Computed values

1. the second intermediate in the aqueous cleavage of the Si-Sn bond of Si(OH)3-SnH3 (a cluster model of SiGeSn) by OH⁻, 3 further explicit waters, etchant at 1 mol/L, associative path; at this point: with the bond broken and a new group on the center: ωB97M-V/SMD//B3LYP-D4 q_IAO(central Si) 1.94 e, IAO partial charge of the leaving tin atom -0.09 e
2. second intermediate in the aqueous cleavage of the Si-Ge bond of Si(GeH3)(OH)2-GeH3 (a cluster model of SiGe) by HF2⁻ with NH4⁺, 3 further explicit waters, etchant at 1 mol/L, its parts already together, associative path; at this point: with the bond broken and a new group on the center: ωB97M-V/SMD//B3LYP-D4 q_IAO(central Si) 1.61 e, IAO partial charge of the leaving germanium atom -0.35 e, bond order (Wiberg) of the new Si–F linkage 0.62